According to r²SCAN, ordered Ba$_{0.5}$Ca$_{1.5}$Ge in Pmc2$_1$ has a hole conductivity effective mass (directional harmonic mean) of 0.437 m_e. At the r2SCAN+D3(BJ)-ATM level, BiOS in I4/mmm (remark: doubtful) shows a hole conductivity effective mass (directional harmonic mean) of 0.315 m_e.